Calculated properties

We ran scalar-relativistic r²SCAN on an isolated pair of neutral Fe and Xe atoms (lowest electronic state found, relative to the separate atoms) (remark: not checked against measurements) and found that its interaction energy at a separation of 1.3 Å is 46.34 eV, its interaction energy at a separation of 1.4 Å is 30.79 eV, its interaction energy at a separation of 1.5 Å is 20.59 eV, its interaction energy at a separation of 1.6 Å is 13.85 eV, its interaction energy at a separation of 1.8 Å is 6.461 eV and its interaction energy at a separation of 2 Å is 2.995 eV.

When the sulfur–cadmium neutral-atom pair in isolation (lowest state found, E(AB) − E(A) − E(B)) is calculated with scalar-relativistic CCSD(T) (remark: not checked against measurements), the interaction energy at a separation of 0.25 Å is 8199.9 eV, the interaction energy at a separation of 0.3 Å is 5466.0 eV, the interaction energy at a separation of 0.35 Å is 3782.9 eV, the interaction energy at a separation of 0.4 Å is 2647.2 eV, the interaction energy at a separation of 0.45 Å is 1903.5 eV and the interaction energy at a separation of 0.5 Å is 1406.6 eV.

We ran scalar-relativistic r²SCAN on the carbon–germanium neutral-atom pair in isolation (lowest state found, E(AB) − E(A) − E(B)) (remark: not checked against measurements) and found that its interaction energy at a separation of 0.125 Å is 9193.7 eV, its interaction energy at a separation of 0.15 Å is 6629.5 eV, its interaction energy at a separation of 0.2 Å is 3760.6 eV, its interaction energy at a separation of 0.25 Å is 2346.2 eV, its interaction energy at a separation of 0.3 Å is 1579.9 eV and its interaction energy at a separation of 0.35 Å is 1113.8 eV.

When an isolated pair of neutral Ti and Cs atoms (lowest electronic state found, relative to the separate atoms) is calculated with scalar-relativistic PBE0 (remark: not checked against measurements), the interaction energy at a separation of 0.7 Å is 644.1 eV, the interaction energy at a separation of 0.8 Å is 410.4 eV, the interaction energy at a separation of 0.9 Å is 273.5 eV, the interaction energy at a separation of 1 Å is 183.9 eV, the interaction energy at a separation of 1.1 Å is 122.6 eV and the interaction energy at a separation of 1.2 Å is 83.19 eV.

When the rubidium–cesium neutral-atom pair in isolation (lowest state found, E(AB) − E(A) − E(B)) is calculated with scalar-relativistic MP2 (remark: not checked against measurements), the interaction energy at a separation of 2.6 Å is 1.974 eV, the interaction energy at a separation of 2.8 Å is 1.088 eV, the interaction energy at a separation of 3 Å is 0.574 eV, the interaction energy at a separation of 3.25 Å is 0.189 eV, the interaction energy at a separation of 3.5 Å is -0.052 eV and the interaction energy at a separation of 3.75 Å is -0.052 eV.

We ran scalar-relativistic Hartree-Fock on the fluorine–rhenium neutral-atom pair in isolation (lowest state found, E(AB) − E(A) − E(B)) (remark: not checked against measurements) and found that its interaction energy at a separation of 0.5 Å is 987.2 eV, its interaction energy at a separation of 0.6 Å is 535.0 eV and its interaction energy at a separation of 0.7 Å is 296.3 eV.

When the nickel–strontium neutral-atom pair in isolation (lowest state found, E(AB) − E(A) − E(B)) is calculated with scalar-relativistic CCSD(T) (remark: not checked against measurements), the interaction energy at a separation of 0.8 Å is 301.1 eV, the interaction energy at a separation of 0.9 Å is 174.5 eV, the interaction energy at a separation of 1 Å is 104.7 eV, the interaction energy at a separation of 1.1 Å is 64.05 eV, the interaction energy at a separation of 1.2 Å is 39.23 eV and the interaction energy at a separation of 1.3 Å is 23.70 eV.

When the scandium–nickel neutral-atom pair in isolation (lowest state found, E(AB) − E(A) − E(B)) is calculated with scalar-relativistic LDA (remark: not checked against measurements), the interaction energy at a separation of 1.8 Å is -4.557 eV.

We ran scalar-relativistic r²SCAN on an isolated pair of neutral Ne and Se atoms (lowest electronic state found, relative to the separate atoms) (remark: not checked against measurements) and found that its interaction energy at a separation of 0.15 Å is 11265.6 eV, its interaction energy at a separation of 0.2 Å is 6530.0 eV, its interaction energy at a separation of 0.25 Å is 4167.4 eV, its interaction energy at a separation of 0.3 Å is 2738.0 eV, its interaction energy at a separation of 0.35 Å is 1858.8 eV and its interaction energy at a separation of 0.4 Å is 1301.7 eV.

When an isolated pair of neutral Al and Kr atoms (lowest electronic state found, relative to the separate atoms) is calculated with scalar-relativistic LDA (remark: not checked against measurements), the interaction energy at a separation of 0.5 Å is 971.7 eV, the interaction energy at a separation of 0.6 Å is 558.1 eV, the interaction energy at a separation of 0.7 Å is 329.7 eV, the interaction energy at a separation of 0.8 Å is 207.7 eV, the interaction energy at a separation of 0.9 Å is 138.6 eV and the interaction energy at a separation of 1 Å is 95.85 eV.

When an isolated pair of neutral Ar and In atoms (lowest electronic state found, relative to the separate atoms) is calculated with scalar-relativistic Hartree-Fock (remark: not checked against measurements), the interaction energy at a separation of 0.6 Å is 946.0 eV, the interaction energy at a separation of 0.7 Å is 560.9 eV, the interaction energy at a separation of 0.8 Å is 340.3 eV, the interaction energy at a separation of 0.9 Å is 216.8 eV, the interaction energy at a separation of 1 Å is 144.5 eV and the interaction energy at a separation of 1.1 Å is 99.30 eV.

We ran scalar-relativistic CCSD(T) on an isolated pair of neutral Y and Bi atoms (lowest electronic state found, relative to the separate atoms) (remark: not checked against measurements; lacks spin-orbit coupling, which matters here) and found that its interaction energy at a separation of 2 Å is 5.402 eV, its interaction energy at a separation of 2.2 Å is 0.899 eV, its interaction energy at a separation of 2.4 Å is -1.157 eV and its interaction energy at a separation of 2.6 Å is -1.896 eV.

We ran scalar-relativistic PBE0 on the zirconium–silver neutral-atom pair in isolation (lowest state found, E(AB) − E(A) − E(B)) (remark: not checked against measurements) and found that its interaction energy at a separation of 1.3 Å is 52.58 eV, its interaction energy at a separation of 1.4 Å is 34.08 eV, its interaction energy at a separation of 1.5 Å is 22.09 eV, its interaction energy at a separation of 1.6 Å is 14.24 eV, its interaction energy at a separation of 1.8 Å is 5.669 eV and its interaction energy at a separation of 2 Å is 1.634 eV.

We ran scalar-relativistic r²SCAN on the titanium–barium neutral-atom pair in isolation (lowest state found, E(AB) − E(A) − E(B)) (remark: not checked against measurements) and found that its interaction energy at a separation of 0.3 Å is 7776.4 eV, its interaction energy at a separation of 0.35 Å is 5258.9 eV, its interaction energy at a separation of 0.4 Å is 3711.8 eV, its interaction energy at a separation of 0.45 Å is 2699.5 eV, its interaction energy at a separation of 0.5 Å is 1971.4 eV and its interaction energy at a separation of 0.6 Å is 1077.4 eV.

We ran scalar-relativistic ωB97M-V on an isolated system of two neutral barium atoms (lowest state found, E(AB) − E(A) − E(B)) (remark: not checked against measurements) and found that its interaction energy at a separation of 0.8 Å is 813.3 eV, its interaction energy at a separation of 0.9 Å is 526.5 eV, its interaction energy at a separation of 1 Å is 353.7 eV, its interaction energy at a separation of 1.1 Å is 247.7 eV, its interaction energy at a separation of 1.2 Å is 178.2 eV and its interaction energy at a separation of 1.3 Å is 129.8 eV.

We ran scalar-relativistic r²SCAN on the vanadium–lanthanum neutral-atom pair in isolation (lowest state found, E(AB) − E(A) − E(B)) (remark: not checked against measurements; r2SCAN's free V atom has a configuration that isn't the lowest in CCSD(T); r2SCAN's free La atom has a configuration that isn't the lowest in CCSD(T)) and found that its interaction energy at a separation of 1.6 Å is 6.939 eV, its interaction energy at a separation of 1.8 Å is 0.654 eV, its interaction energy at a separation of 2 Å is -1.421 eV and its interaction energy at a separation of 2.2 Å is -1.963 eV.

We ran scalar-relativistic ωB97M-V on an isolated system of two neutral hafnium atoms (lowest state found, E(AB) − E(A) − E(B)) (remark: not checked against measurements) and found that its interaction energy at a separation of 0.4 Å is 9853.6 eV, its interaction energy at a separation of 0.45 Å is 6841.8 eV, its interaction energy at a separation of 0.5 Å is 4835.6 eV, its interaction energy at a separation of 0.6 Å is 2475.2 eV, its interaction energy at a separation of 0.7 Å is 1320.1 eV and its interaction energy at a separation of 0.8 Å is 744.4 eV.

We ran scalar-relativistic ωB97M-V on the tantalum–bismuth neutral-atom pair in isolation (lowest state found, E(AB) − E(A) − E(B)) (remark: not checked against measurements) and found that its interaction energy at a separation of 0.45 Å is 7969.5 eV, its interaction energy at a separation of 0.5 Å is 5539.7 eV, its interaction energy at a separation of 0.6 Å is 2859.0 eV, its interaction energy at a separation of 0.7 Å is 1593.1 eV, its interaction energy at a separation of 0.8 Å is 929.1 eV and its interaction energy at a separation of 0.9 Å is 563.0 eV.

We ran scalar-relativistic MP2 on the niobium–iodine neutral-atom pair in isolation (lowest state found, E(AB) − E(A) − E(B)) (remark: not checked against measurements) and found that its interaction energy at a separation of 1.4 Å is 55.57 eV, its interaction energy at a separation of 1.5 Å is 36.56 eV, its interaction energy at a separation of 1.6 Å is 23.36 eV, its interaction energy at a separation of 1.8 Å is 8.271 eV, its interaction energy at a separation of 2 Å is 1.342 eV and its interaction energy at a separation of 2.2 Å is -1.924 eV.

When the helium–mercury neutral-atom pair in isolation (lowest state found, E(AB) − E(A) − E(B)) is calculated with scalar-relativistic CCSD(T) (remark: not checked against measurements), the interaction energy at a separation of 1.4 Å is 5.949 eV, the interaction energy at a separation of 1.5 Å is 4.309 eV, the interaction energy at a separation of 1.6 Å is 3.156 eV, the interaction energy at a separation of 1.8 Å is 1.728 eV, the interaction energy at a separation of 2 Å is 0.953 eV and the interaction energy at a separation of 2.2 Å is 0.521 eV.

We ran scalar-relativistic LDA on the silicon–tin neutral-atom pair in isolation (lowest state found, E(AB) − E(A) − E(B)) (remark: not checked against measurements) and found that its interaction energy at a separation of 0.25 Å is 7516.9 eV, its interaction energy at a separation of 0.3 Å is 5002.9 eV, its interaction energy at a separation of 0.35 Å is 3475.8 eV, its interaction energy at a separation of 0.4 Å is 2446.0 eV, its interaction energy at a separation of 0.5 Å is 1300.1 eV and its interaction energy at a separation of 0.6 Å is 760.0 eV.

We ran scalar-relativistic PBE0 on the tungsten–lead neutral-atom pair in isolation (lowest state found, E(AB) − E(A) − E(B)) (remark: not checked against measurements) and found that its interaction energy at a separation of 1 Å is 348.9 eV and its interaction energy at a separation of 1.1 Å is 223.9 eV.

When the argon–bismuth neutral-atom pair in isolation (lowest state found, E(AB) − E(A) − E(B)) is calculated with scalar-relativistic CCSD(T) (remark: not checked against measurements; lacks spin-orbit coupling, which matters here), the interaction energy at a separation of 1.6 Å is 22.01 eV, the interaction energy at a separation of 1.8 Å is 11.07 eV, the interaction energy at a separation of 2 Å is 5.861 eV, the interaction energy at a separation of 2.2 Å is 3.397 eV, the interaction energy at a separation of 2.4 Å is 2.255 eV and the interaction energy at a separation of 2.6 Å is 1.357 eV.

We ran scalar-relativistic PBE0 on the vanadium–technetium neutral-atom pair in isolation (lowest state found, E(AB) − E(A) − E(B)) (remark: not checked against measurements) and found that its interaction energy at a separation of 1.2 Å is 28.00 eV, its interaction energy at a separation of 1.3 Å is 13.41 eV, its interaction energy at a separation of 1.4 Å is 5.001 eV, its interaction energy at a separation of 1.5 Å is 0.468 eV and its interaction energy at a separation of 1.6 Å is -1.694 eV.

When the strontium–niobium neutral-atom pair in isolation (lowest state found, E(AB) − E(A) − E(B)) is calculated with scalar-relativistic PBE0 (remark: not checked against measurements), the interaction energy at a separation of 1.3 Å is 56.76 eV, the interaction energy at a separation of 1.4 Å is 37.49 eV, the interaction energy at a separation of 1.5 Å is 24.54 eV, the interaction energy at a separation of 1.6 Å is 15.94 eV, the interaction energy at a separation of 1.8 Å is 6.574 eV and the interaction energy at a separation of 2 Å is 2.654 eV.

When the sulfur–xenon neutral-atom pair in isolation (lowest state found, E(AB) − E(A) − E(B)) is calculated with scalar-relativistic CCSD(T) (remark: not checked against measurements), the interaction energy at a separation of 2.6 Å is 0.765 eV, the interaction energy at a separation of 2.8 Å is 0.437 eV, the interaction energy at a separation of 3 Å is 0.212 eV and the interaction energy at a separation of 3.25 Å is 0.072 eV.

We ran scalar-relativistic LDA on an isolated pair of neutral Se and Ir atoms (lowest electronic state found, relative to the separate atoms) (remark: not checked against measurements; lacks spin-orbit coupling, which matters here) and found that its interaction energy at a separation of 1.1 Å is 123.9 eV, its interaction energy at a separation of 1.2 Å is 74.68 eV, its interaction energy at a separation of 1.3 Å is 43.96 eV, its interaction energy at a separation of 1.4 Å is 24.59 eV, its interaction energy at a separation of 1.5 Å is 12.34 eV and its interaction energy at a separation of 1.6 Å is 4.631 eV.

We ran scalar-relativistic Hartree-Fock on the calcium–selenium neutral-atom pair in isolation (lowest state found, E(AB) − E(A) − E(B)) (remark: not checked against measurements) and found that its interaction energy at a separation of 0.6 Å is 698.1 eV, its interaction energy at a separation of 0.7 Å is 430.3 eV, its interaction energy at a separation of 0.8 Å is 281.2 eV, its interaction energy at a separation of 0.9 Å is 187.9 eV, its interaction energy at a separation of 1 Å is 125.7 eV and its interaction energy at a separation of 1.1 Å is 83.80 eV.

We ran scalar-relativistic r²SCAN on the potassium–cadmium neutral-atom pair in isolation (lowest state found, E(AB) − E(A) − E(B)) (remark: not checked against measurements) and found that its interaction energy at a separation of 0.6 Å is 953.4 eV, its interaction energy at a separation of 0.7 Å is 558.3 eV, its interaction energy at a separation of 0.8 Å is 334.4 eV, its interaction energy at a separation of 0.9 Å is 209.7 eV, its interaction energy at a separation of 1 Å is 137.3 eV and its interaction energy at a separation of 1.1 Å is 92.56 eV.

We ran scalar-relativistic ωB97M-V on the manganese–tin neutral-atom pair in isolation (lowest state found, E(AB) − E(A) − E(B)) (remark: not checked against measurements) and found that its interaction energy at a separation of 1.3 Å is 46.32 eV, its interaction energy at a separation of 1.4 Å is 30.72 eV, its interaction energy at a separation of 1.5 Å is 20.18 eV, its interaction energy at a separation of 1.6 Å is 13.16 eV, its interaction energy at a separation of 1.8 Å is 5.224 eV and its interaction energy at a separation of 2 Å is 1.531 eV.

We ran scalar-relativistic r²SCAN on the silver–osmium neutral-atom pair in isolation (lowest state found, E(AB) − E(A) − E(B)) (remark: not checked against measurements; lacks spin-orbit coupling, which matters here) and found that its interaction energy at a separation of 1.1 Å is 161.6 eV, its interaction energy at a separation of 1.2 Å is 102.6 eV, its interaction energy at a separation of 1.3 Å is 65.67 eV, its interaction energy at a separation of 1.4 Å is 42.02 eV, its interaction energy at a separation of 1.5 Å is 26.89 eV and its interaction energy at a separation of 1.6 Å is 17.23 eV.

When the phosphorus–titanium neutral-atom pair in isolation (lowest state found, E(AB) − E(A) − E(B)) is calculated with scalar-relativistic Hartree-Fock (remark: not checked against measurements), the interaction energy at a separation of 0.45 Å is 987.1 eV, the interaction energy at a separation of 0.5 Å is 739.7 eV, the interaction energy at a separation of 0.6 Å is 447.4 eV, the interaction energy at a separation of 0.7 Å is 289.6 eV, the interaction energy at a separation of 0.8 Å is 188.4 eV and the interaction energy at a separation of 0.9 Å is 119.6 eV.